1. CSiTi3 [Cmcm]: r²SCAN theoretical density 4.51 g/cm³, energy relative to competing phases 8 meV atom⁻¹, cohesive energy of the solid 6.13 eV per atom, DOS at the Fermi level 0.61 per eV per atom